Simulation summary

formula	system	functional	shortest Ga-Al distance from the solute [Å]	Voronoi volume of the Ga solute [Å³]
Ga-doped Al Σ5 (210)[001] symmetric tilt grain boundary (fcc)	most energetically favourable site, 1 impurity atom per 0.89 nm²	r²SCAN	2.51	17.0